| compound | space group | functional | result | expt. |
|---|---|---|---|---|
| PtSe2O5 | C2/c | r2SCAN+rVV10 shifted to the HSE06 gap | refractive index nearly perpendicular to (100) at a wavelength of 589 nm 2.13; refractive index nb at 589 nm 2.17; index of refraction at 589 nm for light polarized 5° from the c-axis 2.31 | - |
| Ba(OH)2·H2O | Pmc21 | r2SCAN+rVV10 shifted to the HSE06 gap | n (E ∥ a, λ = 589 nm) 1.67; refractive index nb at 589 nm 1.64; refractive index n in the crystallographic c direction at λ = 589 nm 1.63 | - |
| Sr3Al2NpO9 | P-3m1 | r2SCAN shifted to the HSE06 gap | index of refraction at 589 nm for light polarized perpendicular to the c-axis 2.09; refractive index n in the crystallographic c direction at λ = 589 nm 2.15 | - |
| C7H8N2O3S | P-1 | r2SCAN+rVV10 shifted to the HSE06 gap | refractive index for 589 nm light polarised at an angle of 35° to the a-axis 1.55; RI at 589 nm (vibration direction 44° from b) 1.93; index of refraction at 589 nm for light polarized 35° from the c-axis 2.24 | - |
| Fr5AgPoO2 | P4/mmm | r2SCAN+rVV10 shifted to the HSE06 gap | index of refraction at 589 nm for light polarized perpendicular to the c-axis 2.14; refractive index n in the crystallographic c direction at λ = 589 nm 2.22 | - |
| CsBaCrH6 | P3m1 | r2SCAN shifted to the HSE06 gap | index of refraction at 589 nm for light polarized perpendicular to the c-axis 1.93; refractive index n in the crystallographic c direction at λ = 589 nm 1.85 | - |
| C9H7BrN2O4 | P21 | r2SCAN+rVV10 shifted to the HSE06 gap | refractive index for 589 nm light polarised at an angle of 24° to the a-axis 1.63; refractive index nb at 589 nm 1.83; index of refraction at 589 nm for light polarized 23° from the c-axis 1.97 | - |
| Ba2CuAmO6 | I4/mmm | r2SCAN shifted to the HSE06 gap | index of refraction at 589 nm for light polarized perpendicular to the c-axis 2.78; refractive index n in the crystallographic c direction at λ = 589 nm 2.70 | - |
| Bi2Sn2Se5 | P-3m1 | r2SCAN shifted to the HSE06 gap + spin-orbit coupling | index of refraction at 589 nm for light polarized perpendicular to the c-axis 4.94; refractive index n in the crystallographic c direction at λ = 589 nm 5.47 | - |
| Cs3KTe2 | P-4m2 | r2SCAN+rVV10 shifted to the HSE06 gap | index of refraction at 589 nm for light polarized perpendicular to the c-axis 2.02; refractive index n in the crystallographic c direction at λ = 589 nm 2.03 | - |
| GeBr2 | P21/c | r2SCAN+rVV10 shifted to the HSE06 gap | refractive index for 589 nm light polarised at an angle of 8° to the a-axis 2.32; refractive index nb at 589 nm 2.38; refractive index at 589 nm approximately along c* 2.49 | - |
| Sr2(PO4)I | P21/c | r2SCAN shifted to the HSE06 gap | refractive index for 589 nm light polarised at an angle of 7° to the a-axis 1.77; refractive index at 589 nm approximately along c* 1.77; refractive index nb at 589 nm 1.80 | - |
| dimorphite (As4S3) | Pnma | r2SCAN+rVV10 shifted to the HSE06 gap | n (E ∥ a, λ = 589 nm) 2.78; refractive index nb at 589 nm 2.76; refractive index n in the crystallographic c direction at λ = 589 nm 2.82 | - |
| paraelectric Sn2P2S6 | - | r2SCAN shifted to the HSE06 gap | refractive index nb at 589 nm 2.86; index of refraction at 589 nm for light polarized 17° from the c-axis 2.95; refractive index for 589 nm light polarised at an angle of 17° to the a-axis 3.04 | Sn2P2S6 (Pc): refractive index 2.8 (single crystal, at 1313 nm) |
| C4H8AgFN8 | P-1 | r2SCAN+rVV10 shifted to the HSE06 gap | RI at 589 nm (vibration direction 49° from b) 1.59; index of refraction at 589 nm for light polarized 46° from the c-axis 1.67; refractive index for 589 nm light polarised at an angle of 30° to the a-axis 2.07 | - |
| Na2Cu2(P2O7)F2 | C2/c | r2SCAN shifted to the HSE06 gap | refractive index for 589 nm light polarised at an angle of 24° to the a-axis 1.61; refractive index nb at 589 nm 1.62; index of refraction at 589 nm for light polarized 33° from the c-axis 1.64 | - |
| Rb2TiCl2F4 | C2/m | r2SCAN shifted to the HSE06 gap | index of refraction at 589 nm for light polarized 23° from the c-axis 1.59; refractive index nb at 589 nm 1.61; refractive index for 589 nm light polarised at an angle of 20° to the a-axis 1.72 | - |
| Cs6CaF8 | R-3 | r2SCAN shifted to the HSE06 gap | index of refraction at 589 nm for light polarized perpendicular to the c-axis 1.53; refractive index n in the crystallographic c direction at λ = 589 nm 1.54 | - |
| RbKCaH4 | I4mm | r2SCAN shifted to the HSE06 gap | index of refraction at 589 nm for light polarized perpendicular to the c-axis 1.68; refractive index n in the crystallographic c direction at λ = 589 nm 1.67 | - |
| Ba(O2)F3 | P-1 | r2SCAN+rVV10 shifted to the HSE06 gap | refractive index for 589 nm light polarised at an angle of 34° to the a-axis 1.50; index of refraction at 589 nm for light polarized 25° from the c-axis 1.75; RI at 589 nm (vibration direction 8° from b) 2.26 | - |
| BiV5O10 | P1 | r2SCAN+U shifted to the HSE06 gap | refractive index for 589 nm light polarised at an angle of 29° to the a-axis 2.38; RI at 589 nm (vibration direction 29° from b) 2.54; refractive index at 589 nm approximately along c* 3.17 | - |
| Ba2NpSnS6 | P21/c | r2SCAN+rVV10 shifted to the HSE06 gap | refractive index for 589 nm light polarised at an angle of 47° to the a-axis 2.93; index of refraction at 589 nm for light polarized 12° from the c-axis 2.94; refractive index nb at 589 nm 3.02 | - |
| K3Pa2NpN6 | C2/m | r2SCAN shifted to the HSE06 gap | refractive index at 589 nm approximately along c* 2.10; refractive index for 589 nm light polarised at an angle of 4° to the a-axis 2.50; refractive index nb at 589 nm 2.60 | - |
| C3H18N3Na3O9S3 | R-3 | r2SCAN+rVV10 shifted to the HSE06 gap | index of refraction at 589 nm for light polarized perpendicular to the c-axis 1.79; refractive index n in the crystallographic c direction at λ = 589 nm 1.57 | - |
| Mg6NiCrO8 | P4/mmm | r2SCAN+U shifted to the HSE06 gap | index of refraction at 589 nm for light polarized perpendicular to the c-axis 1.83; refractive index n in the crystallographic c direction at λ = 589 nm 2.24 | - |
| Sr3MgNb2O9 | P-3m1 | r2SCAN shifted to the HSE06 gap | index of refraction at 589 nm for light polarized perpendicular to the c-axis 2.10; refractive index n in the crystallographic c direction at λ = 589 nm 2.08 | - |
| LiPuBr4 | P2/m | r2SCAN+rVV10 shifted to the HSE06 gap | refractive index for 589 nm light polarised at an angle of 22° to the a-axis 1.79; refractive index nb at 589 nm 1.86; index of refraction at 589 nm for light polarized 20° from the c-axis 1.87 | - |
| C15H13NO2 | P-1 | r2SCAN+rVV10 shifted to the HSE06 gap | refractive index for 589 nm light polarised at an angle of 18° to the a-axis 1.64; RI at 589 nm (vibration direction 38° from b) 2.01; RI at 589 nm (vibration direction 53° from b) 3.68 | - |
| SrCaMn(PO4)2 | P-1 | r2SCAN+U shifted to the HSE06 gap | RI at 589 nm (vibration direction 8° from b) 1.68; index of refraction at 589 nm for light polarized 40° from the c-axis 1.69; refractive index for 589 nm light polarised at an angle of 46° to the a-axis 1.70 | - |
| C12H14N2O | P21 | r2SCAN+rVV10 shifted to the HSE06 gap | index of refraction at 589 nm for light polarized 34° from the c-axis 1.64; refractive index nb at 589 nm 1.77; refractive index for 589 nm light polarised at an angle of 34° to the a-axis 1.78 | - |
| KMn5S8 | P-1 | r2SCAN shifted to the HSE06 gap | index of refraction at 589 nm for light polarized 49° from the c-axis 2.07; refractive index for 589 nm light polarised at an angle of 46° to the a-axis 2.65; RI at 589 nm (vibration direction 41° from b) 3.22 | - |
| Na2CeScSe4 | P2/m | r2SCAN+rVV10 shifted to the HSE06 gap | RI (λ = 589 nm, ⊥ ab plane) 2.22; refractive index nb at 589 nm 2.39; n (E ∥ a, λ = 589 nm) 2.40 | - |